First-principles data

Formula	Symmetry	Functional	Average volume per atom [Å^3/atom]
Zn₃Pt₂Sr	No. 191	HSE06	19